When WSSe (Se-W-S upward) sliding atop WSSe (S-W-Se upward) from AbA BcB to AbA CaC stacking (vertical pressure Pz = 4 GPa, site labels in bottom-up order, uppercase anions) is calculated with rev-vdW-DF2 (remark: not checked against measurements; sensitive to the choice of valence shells), the shear domain-wall energy per unit length in the FK model is 1.494 eV/nm, the Frenkel-Kontorova tensile soliton energy is 2.351 eV/nm and the tensile domain-wall width w from the Frenkel-Kontorova (FK) model is 4.22 nm.
We ran r2SCAN+rVV10 on parallel bilayer WSi₂N₄ sliding AbBcBbA BcCaCcB → AbBcBbA CaAbAaC (sites lettered from the bottom, anions in capitals) (biaxial strain of -2%, stacking sequence read from the bottom up, capital letters denote anions) (remark: not checked against measurements) and found that its shear domain-wall energy per unit length in the FK model is 1.636 eV/nm, its Frenkel-Kontorova tensile soliton energy is 2.785 eV/nm and its tensile domain-wall width w from the Frenkel-Kontorova (FK) model is 13.46 nm.